DFT results

At the SCAN level, IrRhZnAl (P-43m, no. 215) shows a calculated band gap of 0.00 eV.
According to HSE, PdSiS (Pca21) has a calculated band gap of 0.84 eV.
At the PBEsol+D3(BJ) level, C<sub>5</sub>N<sub>4</sub> (R3c, no. 161) (at 2 GPa) shows a calculated band gap of 5.12 eV.
At the r²SCAN level, Rb<sub>2</sub>SnSb<sub>2</sub> (Ibam, no. 72) shows a calculated band gap of 0.82 eV.